ordered K₀.₅Li₀.₅Se [P6₃/mmc, no. 194] by HSE06@PBE => computed smallest direct gap 1.805 eV
GeHfO₆Zn₂ [R3, no. 146] by DFT-PBE => computed smallest direct gap 3.091 eV
lanthanum yttrium oxide (LaYO₃) [P3m1, no. 156], lattice parameters set to LaScO₃ values by HSE03 => computed smallest direct gap 5.782 eV
ordered SnS₁.₅Se₀.₅, sheet by HSE06@PBE => computed smallest direct gap 1.919 eV